compound  functional  remark  segregation energy from the same defect in bulk CuAl2 (negative if bound) [eV]
diffusion of the pair of substitutional Cl and a vacancy on Cu sites along the (112)[1-10] symmetric tilt grain boundary in θ-CuAl2  r2SCAN meta-GGA  not checked against measurements; the defect's lowest form includes an antisite, and might come apart  -1.32